DFT results

We ran DFT (r2SCAN) on a Zn atom (bonded to 4 O; 2.69 Å from the defect) at an O vacancy holding two H (charge +2; as one H on metal and a hydroxyl; the missing O was bonded to 2 In and 2 Zn; nearest metals Zn at 1.8 Å, In at 2.4 Å, In at 2.4 Å, Zn at 2.8 Å and Zn at 3.6 Å) in amorphous InZnO_x (In/Zn = 1/5) (remark: not checked against measurements; a learned potential made the glass; without the cell's charged background, about 0.2 eV higher per unit of positive charge; with the core hole its sign may differ) and found that its ΔEB(Zn 1s, initial state) with respect to the pristine-film Zn average is 0.48 eV and its initial-state ΔBE(Zn 1s) vs. the same atom without the defect is 0.34 eV.